Simulation summary

With PBEsol, we obtain for the (11-20) surface of rhombohedral BiAlO3 (R3c) (5.4 Å film) an electron affinity χ of 2.62 eV.
With PBEsol+D3(BJ), we obtain for the (110) surface of zinc-blende BP (F-43m) (6.4 Å film) an electron affinity χ of 5.25 eV.
Calculations on a (001) slab of B-O₅Ta₂ (5.4 Å thick film) with r2SCAN yield an electron affinity χ of 4.66 eV. Measurements on O5Ta2 (phase not stated) find an electron affinity of 3.3 eV.
With LDA, we obtain for a (11-20) slab of C₂GaV (#160) (6.5 Å thick film) an electron affinity χ of 4.16 eV.